## CH₃CH₂I* on Rh(111) at an EtCp precoverage of 1.9 nm⁻², surface cell area 1.57 nm²
optB88-vdW//rev-vdW-DF2 results
remark: the same calculation in rev-vdW-DF2 missed its lab check on clean surfaces; the clean surface's cell may differ in width
change in adsorption energy relative to the clean surface (positive = weaker binding): 0.15 eV

## N₂H₄ on Ru(101̄5) with 1.2 chd nm⁻² preadsorbed, 1.69 nm² cell, chd: 1,3-cyclohexadiene
RPBE//rev-vdW-DF2 results
remark: the same calculation in rev-vdW-DF2 missed its lab check on clean surfaces; the clean surface's cell may differ in width
change in adsorption energy relative to the clean surface (positive = weaker binding): 0.37 eV